First-principles data

crystal & space group & system & theory & atomic volume [Å³ per atom] \\
\hline
BiAsS4 & I41/a & - & SevenNet-l3i5 (machine-learned potential) & 23.3 \\
Sn3S2Se4 & Cm & - & PBE+D3(BJ) & 24.6 \\
Ti$_{4}$C$_{3}$N & Pm$\bar{3}$m, no. 221 & - & GFN1-xTB (tight binding) & 9.7 \\
Ga$_{2}$B$_{3}$P$_{5}$ & Imm2, no. 44 & +1.2% axial strain in the [001] direction & PBEsol & 14.7 \\
Pb$_{2}$CaI$_{6}$ & P3m1, no. 156 & - & PBEsol+D3 & 38.1 \\
TaV$_{4}$Al$_{3}$ & I4/mcm, no. 140 & - & PBE & 15.1 \\
AgNdO2 & I41/amd & - & MACE-MPA-0 (machine-learned potential) & 16.2 \\
TaNbVN3 & P3m1 & - & r²SCAN & 10.1 \\